We ran r²SCAN on CaMn2GeN4 (Cmmm, #65) and found that its net magnetic moment μ is 0.00 Bohr magnetons per atom.
When Mn2CoBe (P42/mnm) is calculated with r²SCAN, the net magnetic moment μ is 0.00 Bohr magnetons per atom.
We ran r²SCAN on Fe3Ni2CuSi12 (P4/mmm, #123) and found that its G is 71.2 GPa and its Young's modulus is 188 GPa.
When Cs3MgInSn3(021) surface (Pnma, #62) is calculated with r²SCAN (remark: may be polar), the E_surf is 0.25 J/m².
When Rh3SbTe5 (Pnma, #62) is calculated with r²SCAN+rVV10, the volume per atom is 23.7 A^3/atom.
We ran r²SCAN+rVV10 on CuFeSe2 (P1) and found that its largest local moment is 3.41 Bohr magnetons, its saturation magnetic polarisation Js is 0.00 T and its energy of the lowest non-ferromagnetic order relative to the ferromagnetic state is -304 meV per magnetic atom.
We ran r²SCAN on CaPtGa2O5 (P2_1/m, #11) and found that its formation energy is -1.97 eV per atom.
When Ag2PtHfO5 (P2_1/m, #11) is calculated with r²SCAN, the net magnetic moment μ is 0.00 Bohr magnetons per atom.